| crystal | system | theory | remark | ΔE_mix vs. isostructural 2D YCl and 2D YF [meV per atom] |
|---|---|---|---|---|
| Y4ClF3 | free-standing 2D crystal | SevenNet-0 (machine-learned potential) | doubtful: the cell and its end members may not have kept one structure | -6.994 |